Calculated properties

With r²SCAN+rVV10, we obtain for orthorhombic C$_{4}$H$_{9}$Br$_{2}$NO$_{2}$ (space group P2$_{1}$2$_{1}$2$_{1}$, orthorhombic) an electron effective mass m* of 7.30 m_e.